Within DFT (PBEsol), Ba2ScZrO6 in Fm-3m is found to have a Poisson's ratio (Hill average) of 0.269, a longitudinal speed of sound in a polycrystal of 6.490 km/s, a transverse speed of sound in a polycrystal of 3.648 km/s and an elastic Debye temperature of 495.5 K.